Calculated properties

vdW-DF run on NbPt6Sn [P4/mmm, No. 123] finished: DOS near E_F (about ±0.2 eV) = 0.691 states/eV per atom